DFT results

gas-phase ion-pair formation e⁻ + InMe(PH3) → In(PH3)⁺ + CH3⁻ + e⁻ by CCSD(T)//ωB97X-D3(BJ) (remark: not checked against measurements) -> thermochemical threshold energy at 0 K 7.41 eV
PtBr2⁻ formation by electron attachment to gas-phase PtBr3 with loss of a neutral bromine atom by PBE0-D3(BJ)//ωB97X-D3(BJ) (remark: not checked against measurements) -> thermochemical threshold energy at 0 K -1.79 eV
gas-phase dissociative electron attachment e⁻ + ZnH(OtBu) → Zn(OtBu)⁻ + H by ωB97M-V//ωB97X-D3(BJ) (remark: not checked against measurements) -> thermochemical threshold energy at 0 K 1.77 eV
IrClBr2⁻ formation by electron attachment to gas-phase IrCl2Br2 with loss of a neutral chlorine atom by B2GP-PLYP-D3(BJ)//ωB97X-D3(BJ) (remark: not checked against measurements; a ground state's spin is unsure) -> thermochemical threshold energy at 0 K -0.97 eV
electron-induced heterolytic cleavage SbClBr2 → SbBr2⁺ + Cl⁻ in the gas phase by r2SCAN-D4//ωB97X-D3(BJ) (remark: not checked against measurements) -> thermochemical threshold energy at 0 K 7.84 eV
CHF2⁻ formation by electron attachment to gas-phase CHF3 with loss of a neutral fluorine atom by r2SCAN-D4//ωB97X-D3(BJ) (remark: not checked against measurements) -> thermochemical threshold energy at 0 K 4.80 eV
gas-phase dissociative ionization e⁻ + CF3CH=CHF → CF3 + CHF=CH⁺ (rearranged) + 2 e⁻, parent molecule: (E)-1,3,3,3-tetrafluoropropene by PBE0-D3(BJ)//ωB97X-D3(BJ) -> thermochemical threshold energy at 0 K 13.30 eV
the gas-phase dissociative ionization e⁻ + SnFBr2 → SnFBr + Br⁺ + 2 e⁻ by CCSD(T)//ωB97X-D3(BJ) (remark: not checked against measurements) -> thermochemical threshold energy at 0 K 12.88 eV
gas-phase dissociative electron attachment e⁻ + tBuCHO → (CH3)2CCHO + CH3⁻, parent molecule: 2,2-dimethylpropanal by CCSD(T)//ωB97X-D3(BJ) (remark: not checked against measurements) -> thermochemical threshold energy at 0 K 3.19 eV
gas-phase dissociative ionization e⁻ + InMeCl → InCl + CH3⁺ + 2 e⁻ by B2GP-PLYP-D3(BJ)//ωB97X-D3(BJ) (remark: not checked against measurements) -> thermochemical threshold energy at 0 K 10.26 eV
gas-phase dissociative electron attachment e⁻ + EtC≡CEt → CH3CHCCCH2CH3⁻ + H, parent molecule: 3-hexyne by r2SCAN-D4//ωB97X-D3(BJ) (remark: not checked against measurements) -> thermochemical threshold energy at 0 K 2.89 eV
dissociative (e,2e) ionization of gas-phase InF2(OH) to OH⁺ and neutral InF2 by r2SCAN-D4//ωB97X-D3(BJ) (remark: not checked against measurements) -> thermochemical threshold energy at 0 K 16.23 eV
gas-phase dissociative electron attachment e⁻ + Mg(OH)(OiPr) → Mg(OH)⁻ + OiPr by ωB97M-V//ωB97X-D3(BJ) (remark: not checked against measurements) -> thermochemical threshold energy at 0 K 2.94 eV
reaction HfF4(g) + e⁻ → HfF3⁺(g) + F(g) + 2e⁻ by r2SCAN-D4//ωB97X-D3(BJ) (remark: not checked against measurements) -> thermochemical threshold energy at 0 K 14.95 eV
gas-phase dissociative ionization e⁻ + Sn(OMe)2 → Sn(OMe) + OCH3⁺ (rearranged) + 2 e⁻ by PBE0-D3(BJ)//ωB97X-D3(BJ) (remark: not checked against measurements) -> thermochemical threshold energy at 0 K 10.70 eV
gas-phase dissociative electron attachment e⁻ + MoO2Cl(OEt) → MoO2Cl⁻ + OEt by ωB97M-V//ωB97X-D3(BJ) (remark: not checked against measurements; unsure, as CCSD(T) disagrees; a ground state's spin is unsure; a structure keeps a stray imaginary mode) -> thermochemical threshold energy at 0 K 1.49 eV
reaction SeI3(g) + e⁻ → SeI2⁺(g) + I(g) + 2e⁻ by CCSD(T)//ωB97X-D3(BJ) (remark: not checked against measurements) -> thermochemical threshold energy at 0 K 8.74 eV
the gas-phase dissociative ionization e⁻ + Rh(Me-amd)(C2H4) → Rh(Me-amd)⁺ + C2H4 + 2 e⁻, Me-amd: N,N'-dimethylacetamidinato by ωB97M-V//ωB97X-D3(BJ) (remark: not checked against measurements) -> thermochemical threshold energy at 0 K 8.15 eV
gas-phase dissociative ionization e⁻ + AlH2(nPr) → AlH(nPr) + H⁺ + 2 e⁻ by B2GP-PLYP-D3(BJ)//ωB97X-D3(BJ) (remark: not checked against measurements) -> thermochemical threshold energy at 0 K 17.08 eV
the gas-phase dissociative electron attachment e⁻ + AlCl3(CO) → AlCl2(CO) + Cl⁻ by r2SCAN-D4//ωB97X-D3(BJ) (remark: not checked against measurements) -> thermochemical threshold energy at 0 K 1.24 eV
the gas-phase dissociative electron attachment e⁻ + AlCl2(NCO) → AlCl(NCO) + Cl⁻ by B2GP-PLYP-D3(BJ)//ωB97X-D3(BJ) (remark: not checked against measurements) -> thermochemical threshold energy at 0 K 1.45 eV
gas-phase dissociative ionization e⁻ + CuCp(PMe3) → CuCp⁺ + PMe3 + 2 e⁻ by r2SCAN-D4//ωB97X-D3(BJ) (remark: not checked against measurements) -> thermochemical threshold energy at 0 K 9.99 eV
IrBr2 + Cl⁻ channel of DEA to gaseous IrClBr2 by r2SCAN-D4//ωB97X-D3(BJ) (remark: not checked against measurements) -> thermochemical threshold energy at 0 K -0.77 eV
the gas-phase dissociative electron attachment e⁻ + Sb(SiH3)2 → Sb(SiH3) + SiH3⁻ by r2SCAN-D4//ωB97X-D3(BJ) (remark: not checked against measurements) -> thermochemical threshold energy at 0 K 0.98 eV
gas-phase DI process e⁻ + InH(OH2) → 2e⁻ + InH⁺ + H2O by CCSD(T)//ωB97X-D3(BJ) (remark: not checked against measurements) -> thermochemical threshold energy at 0 K 8.28 eV
gas-phase dissociative electron attachment e⁻ + Li(dmae) → Li⁻ + dmae, dmae: 2-dimethylaminoethoxo by r2SCAN-D4//ωB97X-D3(BJ) (remark: not checked against measurements) -> thermochemical threshold energy at 0 K 3.36 eV
the gas-phase dissociative electron attachment e⁻ + IrCl3Br → IrCl3 + Br⁻ by r2SCAN-D4//ωB97X-D3(BJ) (remark: not checked against measurements; a ground state's spin is unsure) -> thermochemical threshold energy at 0 K -1.18 eV
gas-phase ion-pair formation e⁻ + GaMe(Me-amd) → Ga(Me-amd)⁺ + CH3⁻ + e⁻, Me-amd: N,N'-dimethylacetamidinato by ωB97M-V//ωB97X-D3(BJ) (remark: not checked against measurements) -> thermochemical threshold energy at 0 K 8.51 eV
reaction CClBr2I(g) + e⁻ → CBr2I⁺(g) + Cl(g) + 2e⁻ by r2SCAN-D4//ωB97X-D3(BJ) -> thermochemical threshold energy at 0 K 10.34 eV
gas-phase dissociative electron attachment e⁻ + SbH2(tBu) → SbH2 + tBu⁻ by ωB97M-V//ωB97X-D3(BJ) (remark: not checked against measurements) -> thermochemical threshold energy at 0 K 2.18 eV
the gas-phase dissociative ionization e⁻ + SnMe3(OiPr) → SnMe2(OiPr) + CH3⁺ + 2 e⁻ by B2GP-PLYP-D3(BJ)//ωB97X-D3(BJ) (remark: not checked against measurements) -> thermochemical threshold energy at 0 K 12.63 eV
gas-phase dissociative electron attachment e⁻ + MgMeCl → MgMe + Cl⁻ by B2GP-PLYP-D3(BJ)//ωB97X-D3(BJ) (remark: not checked against measurements) -> thermochemical threshold energy at 0 K 1.33 eV